Within r2SCAN on HSE06 geometries, vanadium replacing Al in wurtzite AlN [P6₃mc, #186] (charge +1, spin 1/2, about Cs symmetry, nucleus: V with 4 N at 1.87 to 1.91 Å, part of the defect and with the most spin) (remark: transition-metal guests' couplings missed their lab check; sensitive to the k-mesh; the orbital term is left out, and may be large) is found to have an isotropic ⁵¹V hyperfine coupling constant of -48.6 MHz and an axial anisotropy (A∥ − A_iso)/2 of the ⁵¹V hyperfine tensor of -92.4 MHz.